Simulation summary

- SSe in R-3, No. 148: r2SCAN meta-GGA formation energy from the elements 0.04 eV/atom